compound  case  theory  remark  ¹⁷O QCC (C_Q) [MHz]
reduced-density amorphous InGaZnO$_{4}$ (ρ = 4.75 g cm⁻³)  O atom (bonded to 1 In, 1 Ga and 1 Zn; 3.22 Å from the defect) at an O vacancy holding two H (charge 0; as two H on metals; the missing O was bonded to 2 In and 1 Ga; nearest metals Ga at 1.7 Å, In at 2.0 Å, In at 2.4 Å, Ga at 3.3 Å and Zn at 3.8 Å)  HSE06 on r2SCAN geometries  such values missed their lab check; a learned potential made the glass  4.83